First-principles data

zinc-blende ZnSe (F-43m) by r2SCAN meta-GGA => calculated density 5.27 g cm⁻³, formation energy with respect to competing phases -527 meV atom⁻¹, atomisation energy per atom 2.85 eV per atom [experiment: density 5.27 g/cm³ (Irtran 4), cohesive energy 2.58 eV per atom (printed per chemical bond, four bonds per atom pair)]
Ca2NiCd (Cmcm) by r2SCAN meta-GGA => calculated density 4.28 g cm⁻³, formation energy with respect to competing phases 161 meV atom⁻¹, atomisation energy per atom 2.56 eV per atom, D(EF) 0.67 per eV per atom
ordered La3In0.5Ga0.5 (P-6m2) by r2SCAN+rVV10 => calculated density 6.87 g cm⁻³, formation energy with respect to competing phases 17 meV atom⁻¹, atomisation energy per atom 4.25 eV per atom, D(EF) 1.26 per eV per atom
Na2HfF6 (P-3m1) by r2SCAN meta-GGA => calculated density 4.37 g cm⁻³, formation energy with respect to competing phases 117 meV atom⁻¹, atomisation energy per atom 5.08 eV per atom